trigonal Au3Ag2Cu2In2 (No. 156) | MS2 | D(E) averaged from about 0.2 eV below to about 0.2 eV above EF: 0.269 states/eV per atom
Hf4WC5 (R-3m), +2.4% uniaxial strain along [0001] | DFT (PBEsol) | cell volume per atom: 11.9 A^3/atom
cubic TaAg3 (No. 221) | DFT (PBE) | D(E) averaged from about 0.2 eV below to about 0.2 eV above EF: 1.820 states/eV per atom | Fermi-surface average of vF: 2.157 10⁵ m/s | C11: 120.7 GPa | C12: 124.5 GPa | C44: 46.55 GPa
monoclinic GeSn3S5Se3 (No. 6), (001)-plane biaxial strain: +1.6% | optB88-vdW | calculated band gap: 0.35 eV
monoclinic Ti3MoSi8 (No. 10) | PET-OMAD-S (machine-learned potential) | E_form: -0.51 eV per atom
monoclinic Ba2LaSbO6 (No. 12) | MACE-MPA-0+D3(BJ) (machine-learned potential) | total energy with respect to the R-3 structure: 0.05 meV per atom
Au4In7Bi (Amm2), +2.4% biaxial strain in the (100) plane | r2SCAN meta-GGA | D(E) averaged from about 0.4 eV below to about 0.4 eV above EF: 0.338 states/eV per atom | mean in-plane normal stress in the tension-positive convention: 1.923 GPa
trigonal Cu2InGaO4 (No. 164) | PBEsol+U | softest optical mode frequency at q = 0 (negative if unstable): 28.84 cm-1
chalcopyrite copper aluminum disulfide (No. 122), +2% strain along the [001] axis, no transverse cell relaxation | DFT (PBE) | average distance from each atom to its closest neighbor: 2.310 Å | shortest Al–neighbor distance in the first coordination shell: 2.298 Å | longest center-to-vertex distance in the Al coordination polyhedron: 2.298 Å
tetragonal Mg5S2Se2Te (No. 119) | PET-OMAD-S+D3(BJ) (machine-learned potential) | E_form: -1.20 eV per atom
cubic rubidium nickel fluoride (No. 221) | DFT (PBEsol) | highest spin moment of any atom: 1.499 μ_B
tetragonal Hg2STe (No. 123), pressurized to 3 GPa | r2SCAN meta-GGA (remark: doubtful: it includes the strain energy of another functional's geometry) | H − H(P4/nmm): 36.86 meV per atom
orthorhombic Ge2SSe (No. 31), (010)-plane biaxial strain: +1.6% | rev-vdW-DF2 | longest center-to-vertex distance in the S coordination polyhedron: 2.509 Å | strain perpendicular to the (010) plane: -0.716 %
hexagonal ZnAl2GeO6 (No. 187), pressurized to 1.5 GPa | LAK | D(E) averaged from about 0.2 eV below to about 0.2 eV above EF: 0.070 states/eV per atom
monoclinic Ir2Pd2GeSi3 (No. 6) | PET-OMat-S (machine-learned potential) (remark: without LO-TO splitting) | maximum zone-center phonon frequency (no LO-TO splitting): 384 cm-1
hexagonal WBiBr (No. 187) | r2SCAN+rVV10 | D(E) averaged from about 0.2 eV below to about 0.2 eV above EF: 0.686 states/eV per atom